First-principles data

At the DFT-PBEsol level, the band of the O-H stretch of weakly hydrogen-bonded OH bonded to Si (the lower in wavenumber of 2 such; one mode per cell) at the reacting site before the step O-Hf(C5H5)2Cl* + H2O → O-Hf(C5H5)2(OH)* + HCl (earlier: HfCp2Cl2 binds at O-H and loses Cl as HCl) on hydroxylated α-cristobalite SiO2(101) (single silanols, 4.9 OH/nm²) (1.6 nm² cell) (remark: not checked against measurements) shows an infrared band strength per cell for out-of-plane polarisation of 140 km/mol.